{"formula": "bare W(110)", "case": "trichloro(cyclopentadienyl)hafnium adsorbed on a full inhibitor layer of aniline (bound by aniline → C6H6N* + ½ H2; 2.7 per nm²), less one molecule per cell,, 1.48 nm² cell, gas at 10 Pa", "xc": "transition-state theory on r2SCAN+rVV10", "remark": "not checked against measurements; with estimated vibrations", "log10(θ) at adsorption-desorption equilibrium for the intact molecule, 250 °C, reactions ignored": 0.0}
{"formula": "TiN (100), bare", "case": "bis(ethylcyclopentadienyl)ruthenium adsorbed on a full inhibitor layer of ethanethiol (bound by EtSH → C2H5S* + ½ H2; 5.0 per nm²), cell footprint 1.78 nm², gas pressure set to 10 Pa", "xc": "transition-state theory on r2SCAN+rVV10", "remark": "not checked against measurements; with estimated vibrations", "log10(θ) at adsorption-desorption equilibrium for the intact molecule, 250 °C, reactions ignored": -9.0}
{"formula": "a-HfO2 at 6.7 OH nm⁻² with surface-bound O-Co(C5H5)* from the CoCp2 + O-H* ligand-exchange step with cyclopentadiene elimination", "case": "reaction Co(C5H5)* + H2 → CoH(C5H5)* + H* (with that H on an atom that held the fragment), cell footprint 1.19 nm², gas pressure set to 10 Pa", "xc": "transition-state theory on optB88-vdW//r2SCAN+rVV10", "remark": "not checked against measurements; one patch of a glass that a learned potential made; the precursor's own reaction is doubtful; the product can fall back, so it assumes a further step that takes 1 s; the reference surface relaxed to a lower form; with estimated vibrations", "log10(net TOF / s⁻¹) at 150 °C, without competing reactions": -16.9, "log10(net TOF / s⁻¹) at 250 °C, without competing reactions": -15.9, "log10(net TOF / s⁻¹) at 350 °C, without competing reactions": -15.3, "log10(net TOF / s⁻¹) at 450 °C, without competing reactions": -14.8}
{"formula": "native oxide of Co metal (wurtzite CoO(0001) model, 5.7 bridging OH groups per nm²)", "case": "reaction C4H9S* → C4H8 + SH* at a full inhibitor layer of butanethiol (bound by BuSH + OH* → C4H9S* + H2O; 5.7 per nm²), 1.40 nm² of surface per supercell", "xc": "rev-vdW-DF2//r2SCAN+rVV10", "remark": "r2SCAN+rVV10 missed its lab check on layers' densities and losses; a lower path may exist; a structure isn't fully relaxed; this method nearly closes the oxide's gap", "activation energy [eV]": 1.90}
{"formula": "clean (0001) facet of Ru", "case": "reaction Ir(MeCp)(chd) → C12H14Ir* + H* (by C-H scission; Ir(MeCp)(chd) = (1,3-cyclohexadiene)(methylcyclopentadienyl)iridium), 1.01 nm² of surface per supercell", "xc": "RPBE//r2SCAN+rVV10", "remark": "not checked against measurements", "reaction energy with the products still adsorbed and the surface annealed, referenced to the separated reactants [eV]": -0.20}
{"formula": "disordered RuO2 layer on Ru(0001), with 3.8 OH per nm² (a model of ruthenium's native oxide)", "case": "reaction [C5H7O2]* + Ru(tmm)(CO)3 → [C5H7O2]Ru(tmm)(CO)2* + CO (Ru(tmm)(CO)3 = tricarbonyl(trimethylenemethane)ruthenium) at a full inhibitor layer of acetylacetone (enol) (bound by Hacac + OH* → C5H7O2* + H2O; 2.5 per nm²), less one molecule per cell,, 1.57 nm² cell, gas at 10 Pa", "xc": "transition-state theory on r2SCAN+rVV10", "remark": "not checked against measurements; a structure isn't fully relaxed; an upper limit; from a constrained structure, not a true saddle; one patch of a glass that a learned potential made; the true top may be higher; with estimated vibrations", "log₁₀ of the Arrhenius prefactor for the surface reaction starting from the adsorbed state, in s⁻¹, at 250 °C": 12.4, "log10 k_fwd (k_fwd in s⁻¹, adsorbed reactant) at 250 °C": -15.5}
{"formula": "amorphous WO3 with 4.1 OH per nm² (a model of tungsten's native oxide), carrying the product of O-H* + MoCp2H2 → O-MoH2(C5H5)* + CpH", "case": "reaction MoH2(C5H5)* + H2 → MoH3(C5H5)* + H* (with that H on an atom that held the fragment), cell footprint 1.46 nm², gas pressure set to 10 Pa", "xc": "transition-state theory on HSE06-D3(BJ)//r2SCAN+rVV10", "remark": "not checked against measurements; a higher saddle may lie on the way; an unconfirmed saddle; its electronic state is in doubt; one patch of a glass that a learned potential made; the product can fall back, so it assumes a further step that takes 1 s", "log10(net TOF / s⁻¹) at 150 °C, without competing reactions": -6.2, "log10(net TOF / s⁻¹) at 250 °C, without competing reactions": -6.4, "log10(net TOF / s⁻¹) at 350 °C, without competing reactions": -7.0, "log10(net TOF / s⁻¹) at 450 °C, without competing reactions": -7.5}
{"formula": "amorphous Si3N4 with 4.3 NH2 and 4.3 NH per nm²", "case": "reaction [C6H5O]* + Hf(NMe2)4 → NMe2* + [C6H5O]Hf(NMe2)3 (Hf(NMe2)4 = tetrakis(dimethylamido)hafnium) at a full inhibitor layer of phenol (bound by phenol → C6H5O* + H*; 1.7 per nm²), 1.16 nm² cell, gas at 10 Pa", "xc": "transition-state theory on ωB97M-V//r2SCAN+rVV10", "remark": "not checked against measurements; from a constrained structure, not a true saddle; its edge-sharing tetrahedra may be unusually reactive; one patch of a glass that a learned potential made; the slab has a lower form; with estimated vibrations", "log10 k_fwd (k_fwd in s⁻¹, adsorbed reactant) at 250 °C": -6.5}
{"formula": "clean (111) facet of Cu", "case": "reaction [C5H4N]* + HfCp2Me2 → Me* + [C5H4N]Hf(C5H5)2Me* (HfCp2Me2 = bis(cyclopentadienyl)dimethylhafnium) at a full inhibitor layer of pyridine (bound by pyridine → C5H4N* + ½ H2; 4.7 per nm²), cell footprint 1.48 nm², gas pressure set to 10 Pa", "xc": "transition-state theory on r2SCAN+rVV10", "remark": "not checked against measurements; from a constrained structure, not a true saddle; with estimated vibrations", "log₁₀ of the Arrhenius prefactor for the surface reaction starting from the adsorbed state, in s⁻¹, at 250 °C": 12.0, "log10 k_fwd (k_fwd in s⁻¹, adsorbed reactant) at 250 °C": -37.6}
{"formula": "non-crystalline Al2O3 with 7.2 surface OH groups per square nanometer", "case": "reaction O-H* + MoO2(acac)2 → O-MoO2(acac)* + Hacac (MoO2(acac)2 = bis(acetylacetonato)dioxomolybdenum) at a full inhibitor layer of (dimethylamino)trimethylsilane (bound by SiMe3(NMe2) + H* → SiC3H9* + C2H7N; 2.7 per nm²), less one molecule per cell,, 1.11 nm² of surface per supercell", "xc": "optB88-vdW//r2SCAN+rVV10", "remark": "not checked against measurements; one patch of a glass that a learned potential made; the slab has a lower form", "TS energy relative to separated reactants [eV]": -0.90, "energy change of reaction from isolated reactants to adsorbed products [eV]": -1.95, "overall reaction energy, separated reactants to separated products [eV]": -0.91}
{"formula": "methylated amorphous SiO2 (a model of SiOCH), with 2.8 Si-CH3 and 1.4 OH per nm²", "case": "tricarbonyl(trimethylenemethane)ruthenium adsorbed on a full inhibitor layer of 1,3-diisopropylimidazol-2-ylidene (bound by IiPr + H* → C9H17N2*; 0.7 per nm²), 1.45 nm² cell", "xc": "transition-state theory on HSE06-D3(BJ)//r2SCAN+rVV10", "remark": "not checked against measurements; one patch of a glass that a learned potential made; the slab may have a lower form; with estimated vibrations", "log10 of the molecular desorption rate constant in s⁻¹ at 150 °C": 11.4, "log10 of the molecular desorption rate constant in s⁻¹ at 250 °C": 12.6}